Cu2Cd3Sn3O8 (space group C2), neutral O vacancy (next to 1 Cu and 1 Sn), 32-atom cell, from the pure elements by r²SCAN+D3(BJ)-ATM (remark: doubtful: it includes the strain energy of another functional's geometry) -> formation energy 3.4 eV
tetragonal ordered HfSn0.5Si0.5O4 (space group No. 119), neutral point defect Hf_Sn, 48-atom cell, μ_i = μ_i(pure element) by optB88-vdW (remark: doubtful: it includes the strain energy of another functional's geometry) -> formation energy -5.6 eV
trigonal Si3Ge2Sn (space group No. 156), neutral point defect Sn_i, (0001) biaxial strain ε = +1% (indexed on the ordered crystal's axes), 24 atoms per cell by GGA-PBEsol -> computed gap between filled and empty levels 0.000 eV
ordered BiBr0.5Cl2.5, nanosheet by HSE06@PBE (remark: doubtful) -> ionization potential 8.3 eV
B2 NiAl (space group No. 221), neutral point defect v_Ni, 32-atom host supercell, Ni-rich regime by r²SCAN -> formation energy 1.2 eV
rutile SnO2 (space group No. 136) by PW91 (remark: doubtful: it includes the strain energy of another functional's geometry) -> formation energy -1.7 eV/atom [lab value: formation enthalpy -580.7 kJ/mol (tetragonal, 298 K)]
hexagonal HfVN2 (space group No. 187), (11-20) surface plane, 8.9 Å thick film by GGA-PBE -> work function 3.8 eV
rhombohedral ordered Mg0.5Hg0.5S (space group No. 160), neutral point defect Mg_Hg, supercell of 28 atoms by GGA-PBE -> mean outward shift of the defect site's first shell of neighbours -0.113 Å, largest shift of a host atom 0.115 Å
trigonal Ge5Si7 (space group No. 156) by HSE03 -> computed widest gap near the Fermi level 0.823 eV, computed gap between filled and empty levels 0.823 eV
rhombohedral Th2Sn3Bi3 (space group No. 166), point defect Sb_Sn, 1-in-12 replacement by r²SCAN -> density of states within about 0.4 eV of the Fermi level 0.556 states/eV per atom
orthorhombic RhCo (space group No. 38) by r²SCAN -> magnetic moment 1.4 μB/atom
α-SnS (space group No. 62), (010) surface plane, 8.0 Å thick film by LDA -> electron affinity 4.3 eV [lab value: SnS (Pnma): electron affinity 3.65 eV (single crystal, 300 K, XPS and IPES)]
hexagonal TiMoS4 (space group No. 187), neutral point defect Mo_S (next to 3 Mo), supercell of 24 atoms by GFN1-xTB (tight binding) (remark: doubtful: it relaxed to a cell whose proportions differ from the given one's by over 8%) -> density of states within about 0.4 eV of the Fermi level 0.526 states/eV per atom
fluorite-type PbF2, (111) surface plane, 13.8 Å thick film by LDA -> electron affinity 2.9 eV
trigonal Bi5SbSe4Te5 (space group No. 156) by PBEsol+D3 (remark: doubtful: it includes the strain energy of another functional's geometry) -> formation energy -0.2 eV/atom
D03 Fe3Ga (space group No. 225), (110) surface plane, 4.0 Å thick film by GGA-PBEsol -> mean distance to the nearest neighbour 2.408 Å, distance between the film's outermost nuclei 2.725 Å, shortest distance between two atoms 2.373 Å
orthorhombic ordered Rb0.5K0.5Ba0.5Sr2.5 (space group No. 38) by GGA-PBEsol -> formation energy 0.1 eV/atom
Ba2OS (space group R-3m), neutral O interstitial, 28-atom cell, from the pure elements by optB88-vdW (remark: doubtful: it includes the strain energy of another functional's geometry) -> formation energy -1.0 eV
Janus SnSSe (space group No. 156), point defect As_S, 1-in-9 replacement by PBE+D3(BJ) -> substitution energy 1.6 eV
orthorhombic YTlGe (space group No. 63), (010) surface plane, 15.5 Å thick film by GGA-PBE (remark: doubtful) -> density of states within about 0.2 eV of the Fermi level 0.520 states/eV per atom
A15 Ta by PBE+rVV10L -> computed band gap 0.0 eV [lab value: Ta (Im-3m): band gap 0 eV (a metal, no gap)]
trigonal TiNi3Al2 (space group No. 164), (11-20) surface plane, 8.2 Å thick film by GGA-PBEsol -> mean distance to the nearest neighbour 2.437 Å, distance between the film's outermost nuclei 6.291 Å, shortest distance between two atoms 2.373 Å
SnGe2Te3 (space group Cm), (010) surface, 6.5 Å film by HSE06@PBE -> computed smallest direct gap 0.974 eV
BC8 C, point defect Ga_C, 1-in-32 replacement by vdW-DF-C09 -> net spin moment of the cell 0.947 μB, largest spin moment on one atom 0.392 μB
trigonal Ge2PbC3 (space group No. 156), neutral point defect v_C (site 2 of 3), 24-atom cell, μ_i = μ_i(pure element) by GGA-PBEsol -> formation energy -2.5 eV
orthorhombic TaVNbWO8 (space group No. 44), (100) surface plane, 10.0 Å thick film by r²SCAN -> work function 4.0 eV
orthorhombic LuTiB4 (space group No. 71) by GGA-PBEsol -> formation energy -0.9 eV/atom
rhombohedral ordered In0.5Ga0.5AlO3 (space group No. 146) by HSE06@PBE -> computed widest gap near the Fermi level 4.970 eV, computed gap between filled and empty levels 4.970 eV
rhombohedral ordered AlP0.5Sb0.5 (space group No. 160), (11-20) surface plane, 12.4 Å thick film by GGA-PBEsol (remark: doubtful: it includes the strain energy of another functional's geometry) -> surface energy 0.6 J/m2
orthorhombic VPdNi (space group No. 44), (110) surface plane, 8.6 Å thick film by GGA-PBE -> work function 4.8 eV
monoclinic ordered Sn0.5Ge1.5SiN4 (space group No. 6), point defect In_Si (site 1 of 2), 1-in-4 replacement by rSCAN (remark: doubtful) -> net spin moment of the cell 0.996 μB
MoSeTe (space group P3m1), sheet, 2 layers by LDA -> computed smallest direct gap 0.831 eV